Within r²SCAN, a (110)-cut slab of ordered W0.5Mo0.5Ge2 (about 9 Å thick, with Ta for the outermost Mo) is found to have a density of states within about 0.2 eV of the Fermi energy of 0.605 states/eV per atom.
Within TM, PtRh2Ru (100) (I-4m2, No. 119) (9.5 Å film) (remark: doubtful) is found to have a density of states within about 0.2 eV of the Fermi energy of 1.482 states/eV per atom.
NiAgZn4 (C2/m) was studied in HSE06, where its density of states within about 0.2 eV of the Fermi energy equals 0.223 states/eV per atom.
The (110) surface of Cu2STe (I-42d) (7.7 Å film) was studied in r²SCAN, where its density of states within about 0.2 eV of the Fermi energy equals 0.499 states/eV per atom.
A (10-10) film of PrCd2 (about 9 Å thick) was studied in MGGAC, where its density of states within about 0.2 eV of the Fermi energy equals 1.119 states/eV per atom, its near-E_F spin polarization equals 30.45 % and its largest local magnetic moment (spin contribution) equals 2.407 μB.
IrSc2O6 (001) (P4_2/mnm, No. 136) (18.7 Å film) was studied in r²SCAN, where its density of states within about 0.2 eV of the Fermi energy equals 0.693 states/eV per atom.
The (001) surface of GaAl2PAs2 (Immm) (17.0 Å film) was studied in PBEsol, where its density of states within about 0.2 eV of the Fermi energy equals 0.399 states/eV per atom.
Within r2SCAN+SOC, Au6Zr2Sc (010) (C2/m, No. 12) (23.0 Å film) is found to have a density of states within about 0.2 eV of the Fermi energy of 0.433 states/eV per atom.
InTi (Pmma, No. 51) was studied in r2SCAN+SOC, where its density of states within about 0.2 eV of the Fermi energy equals 0.989 states/eV per atom.
Within LDA, Ir2Si (100) (Pnma, No. 62) (10.5 Å film) is found to have a density of states within about 0.2 eV of the Fermi energy of 0.713 states/eV per atom.
Within r2SCAN+SOC, Sc2Cu2Bi (P4/mbm) is found to have a density of states within about 0.2 eV of the Fermi energy of 0.383 states/eV per atom.
Within r2SCAN+SOC, SnIrLa (10-10) (P-62m, No. 189) (12.9 Å film) is found to have a density of states within about 0.2 eV of the Fermi energy of 0.714 states/eV per atom.
GaGe2Bi (110) (I-42d, No. 122) (10.6 Å film) was studied in r²SCAN, where its density of states within about 0.2 eV of the Fermi energy equals 0.162 states/eV per atom.
Mo4Ta3 (101) (I4/mmm, No. 139) (9.5 Å film) was studied in r²SCAN, where its density of states within about 0.2 eV of the Fermi energy equals 0.997 states/eV per atom.
Ni7Pd3 (100) (C2/m, No. 12) (12.7 Å film) was studied in r²SCAN, where its density of states within about 0.2 eV of the Fermi energy equals 1.127 states/eV per atom, its near-E_F spin polarization equals -79.05 % and its largest local magnetic moment (spin contribution) equals 1.050 μB.
Within r²SCAN, V2Ti2C3 (001) (C2/m, No. 12) (14.8 Å film) (remark: doubtful: the cells may be in different spin or electronic states, so their differences needn't come from the stated change) is found to have a density of states within about 0.2 eV of the Fermi energy of 0.418 states/eV per atom.
Within HSE06, Cr4Mo3 (110) (I4/mmm, No. 139) (4.2 Å film) is found to have a density of states within about 0.2 eV of the Fermi energy of 0.801 states/eV per atom.
Within PBEsol, NiFe3Mn (100) (I4mm, No. 107) (9.7 Å film) is found to have a density of states within about 0.2 eV of the Fermi energy of 1.463 states/eV per atom, a near-E_F spin polarization of -24.77 % and a largest local magnetic moment (spin contribution) of 3.641 μB.
Within r2SCAN+D3(BJ), ZrYP2 (10-10) (R-3m, No. 166) (5.5 Å film) is found to have a density of states within about 0.2 eV of the Fermi energy of 0.750 states/eV per atom.
Within HSE06, CuTa (110) (P4/nmm, No. 129) (7.9 Å film) is found to have a density of states within about 0.2 eV of the Fermi energy of 0.689 states/eV per atom.
Within PBEsol, Sn4CuAuNi2 (P-3m1, No. 164) is found to have a density of states within about 0.2 eV of the Fermi energy of 0.425 states/eV per atom, a G_H of 44.62 GPa, a polycrystalline Young's modulus (Hill) of 118.2 GPa, an elastic tensor component C11 of 156.5 GPa, an elastic tensor component C12 of 95.21 GPa and an elastic tensor component C13 of 81.45 GPa.
SnGaIrCa (010) (Cmc2_1, No. 36) (10.5 Å film) was studied in SCAN+rVV10 (remark: doubtful), where its density of states within about 0.2 eV of the Fermi energy equals 0.506 states/eV per atom.
V2Ta2C3 (C2/m, No. 12) was studied in r2SCAN+SOC, where its density of states within about 0.2 eV of the Fermi energy equals 0.491 states/eV per atom.
Zr4HfC4N (110) (I4/mmm, No. 139) (4.6 Å film) was studied in PBEsol, where its density of states within about 0.2 eV of the Fermi energy equals 0.287 states/eV per atom.
Within r²SCAN, the (010) surface of Mo3Ag (Cmmm) (6.5 Å film) is found to have a density of states within about 0.2 eV of the Fermi energy of 0.857 states/eV per atom.
Within HSE06, Mg2BaLi2Si2 (10-10) (R-3m, No. 166) (6.5 Å film) is found to have a density of states within about 0.2 eV of the Fermi energy of 0.305 states/eV per atom.
Within PBEsol, TaRb2F2Br4 (110) (C2/m, No. 12) (5.9 Å film) is found to have a density of states within about 0.2 eV of the Fermi energy of 0.542 states/eV per atom.
Within HSE06, the (001) surface of Cr (Pm-3n) (8.4 Å film) is found to have a density of states within about 0.2 eV of the Fermi energy of 0.812 states/eV per atom.
The (110) surface of CaIn3Bi2 (C2/c) (11.2 Å film) was studied in r²SCAN, where its density of states within about 0.2 eV of the Fermi energy equals 0.240 states/eV per atom.
Nb3CN2 (10-10) (P-62m, No. 189) (17.8 Å film) was studied in PBEsol, where its density of states within about 0.2 eV of the Fermi energy equals 0.496 states/eV per atom.
Within optB88-vdW, In3PdRu2Sc3 (10-10) (P-62m, No. 189) (13.2 Å film) is found to have a density of states within about 0.2 eV of the Fermi energy of 0.797 states/eV per atom.
Al3PdSr (100) (I4mm, No. 107) (8.7 Å film) was studied in PBEsol (remark: doubtful), where its density of states within about 0.2 eV of the Fermi energy equals 0.487 states/eV per atom.